First-principles data

Cs3RbCl4 (Cmmm), +1% uniaxial strain along [010] by DFT (PBE) => energy relative to the unstrained cell 0.112 meV/atom, uniaxial stress, positive in tension 0.324 GPa
tungsten(IV) sulfide (P6₃/mmc), +1.2% biaxial strain in the (0001) plane by r2SCAN+D3(BJ)-ATM => energy relative to the unstrained cell 4.933 meV/atom, mean in-plane stress, positive in tension 3.554 GPa
Cd3Hg2Se5 (I-4m2), -3.6% biaxial strain in the (110) plane by Stillinger-Weber (force field) => energy relative to the unstrained cell 19.55 meV/atom, mean in-plane stress, positive in tension -3.225 GPa
Zn₄Hg₃MgS₈ (Pm), +2.25% uniaxial strain along [100], other dimensions held by SevenNet-0 (machine-learned potential) => energy relative to the unstrained cell 2.971 meV/atom, uniaxial stress, positive in tension 1.811 GPa
aluminium antimonate (P3₁21), -1.5% biaxial strain in the (0001) plane by DFT (PBE) => energy relative to the unstrained cell 1.168 meV/atom, mean in-plane stress, positive in tension -0.671 GPa
Zn₃HgS₂Te₂ (P3m1), -2% biaxial strain in the (0001) plane by DFT (PBEsol) => energy relative to the unstrained cell 7.172 meV/atom, mean in-plane stress, positive in tension -2.238 GPa
Cu₃Zn₂Ca (Cmmm), -3% uniaxial strain along [100] by r2SCAN meta-GGA => energy relative to the unstrained cell 4.480 meV/atom, uniaxial stress, positive in tension -2.995 GPa
2H-tungsten(IV) selenide, +0.5% biaxial strain in the (0001) plane by PBE+D3(BJ) => energy relative to the unstrained cell 0.667 meV/atom, mean in-plane stress, positive in tension 1.143 GPa
PbGeSi₁₄ (P-42m), +2% biaxial strain in the (100) plane by DFT (PBEsol) => energy relative to the unstrained cell 7.275 meV/atom, mean in-plane stress, positive in tension 2.770 GPa
wurtzite copper monochloride, +2% uniaxial strain along [1-100], other dimensions held by PBE+D3(BJ) => energy relative to the unstrained cell 1.348 meV/atom, uniaxial stress, positive in tension 1.122 GPa
diindium trioxide (Pbca), +2.25% shear strain between [100] and [001] by MACE-MPA-0 (machine-learned potential) => energy relative to the unstrained cell 1.448 meV/atom, shear stress 1.585 GPa
Cr₂SeTe (Pmn2₁), +2.4% uniaxial strain along [100], other dimensions held by MACE-MPA-0 (machine-learned potential) => energy relative to the unstrained cell 2.827 meV/atom, uniaxial stress, positive in tension 1.782 GPa
calcite-type scandium orthoborate, +3.6% biaxial strain in the (0001) plane, other dimensions held by DFT-LDA => energy relative to the unstrained cell 37.09 meV/atom, mean in-plane stress, positive in tension 15.81 GPa
VTa₂C₃ (C2/c), +2.25% shear strain between [100] and [010] by PET-MAD-S 1.6 (machine-learned potential) => energy relative to the unstrained cell 2.103 meV/atom, shear stress 3.026 GPa
HfZrO4 (P-4m2), -1.6% biaxial strain in the (001) plane by DFT (PBE) => energy relative to the unstrained cell 10.32 meV/atom, mean in-plane stress, positive in tension -9.474 GPa
Sr2ZrTiO6 (P4/mcc), +1% biaxial strain in the (001) plane by optB88-vdW => energy relative to the unstrained cell 2.201 meV/atom, mean in-plane stress, positive in tension 2.846 GPa
K6TaNbSe16 (C2), -1% biaxial strain in the (001) plane by SevenNet-0 (machine-learned potential) => energy relative to the unstrained cell 0.174 meV/atom, mean in-plane stress, positive in tension -0.087 GPa
Zn₃S₂Se (Cm), -2.4% uniaxial strain along [100], other dimensions held by Stillinger-Weber (force field) => energy relative to the unstrained cell 5.042 meV/atom, uniaxial stress, positive in tension -3.231 GPa
monoclinic copper germanium sulphide, +1% biaxial strain in the (001) plane by CHGNet 0.3.0 (machine-learned potential) => energy relative to the unstrained cell 0.552 meV/atom, mean in-plane stress, positive in tension 0.424 GPa
Nb₂SrBa₃O₉ (P6₃/mmc), +0.75% uniaxial strain along [1-100] by PET-OMat-S (machine-learned potential) => energy relative to the unstrained cell 0.358 meV/atom, uniaxial stress, positive in tension 0.867 GPa
SnPbO₂ (P4mm), +1% uniaxial strain along [001] by PBE+D3(BJ) => energy relative to the unstrained cell 0.040 meV/atom, uniaxial stress, positive in tension 0.283 GPa
BST 50/50 (P4mm), +2% biaxial strain in the (110) plane, other dimensions held by rigid-ion Morse (force field) (remark: doubtful) => energy relative to the unstrained cell 11.80 meV/atom, mean in-plane stress, positive in tension 7.239 GPa
antiferrodistortive strontium titanium trioxide, -1% biaxial strain in the (001) plane by DFT (PBE) => energy relative to the unstrained cell 2.580 meV/atom, mean in-plane stress, positive in tension -3.105 GPa
L12 PtFe₃, -2.4% biaxial strain in the (001) plane by MACE-MPA-0 (machine-learned potential) => energy relative to the unstrained cell 6.240 meV/atom, mean in-plane stress, positive in tension -3.741 GPa
AlInTi₆C₂ (P4/mmm), +2.25% shear strain between [001] and [100] by PET-OMAD-S (machine-learned potential) => energy relative to the unstrained cell 1.595 meV/atom, shear stress 1.598 GPa
Ba2TiSnO6 (Amm2), +2.4% uniaxial strain along [001] by rigid-ion Morse (force field) (remark: doubtful) => energy relative to the unstrained cell 5.396 meV/atom, uniaxial stress, positive in tension 5.303 GPa
Al₄PAs₂Sb (Pm), -2.25% biaxial strain in the (010) plane by PET-OMAD-S (machine-learned potential) => energy relative to the unstrained cell 9.424 meV/atom, mean in-plane stress, positive in tension -2.827 GPa
CoFeF₄ (Cmmm), -1.6% uniaxial strain along [010] by SevenNet-0 (machine-learned potential) => energy relative to the unstrained cell 0.955 meV/atom, uniaxial stress, positive in tension -1.549 GPa
SiCO4 (P21), +2.4% biaxial strain in the (010) plane, other dimensions held by DFT (PBEsol) => energy relative to the unstrained cell 6.195 meV/atom, mean in-plane stress, positive in tension 3.701 GPa
GeSi₅C₆ (P3m1), -1.5% biaxial strain in the (0001) plane by DFT (PBEsol) => energy relative to the unstrained cell 9.002 meV/atom, mean in-plane stress, positive in tension -9.178 GPa
HfZr3O8 (P-4m2), -3% biaxial strain in the (001) plane by MACE-MPA-0+D3(BJ) (machine-learned potential) => energy relative to the unstrained cell 36.20 meV/atom, mean in-plane stress, positive in tension -17.49 GPa
Pd₃Rb₂Se₄ (Fddd), +2% uniaxial strain along [010] by DFT (PBEsol) => energy relative to the unstrained cell 0.891 meV/atom, uniaxial stress, positive in tension 0.541 GPa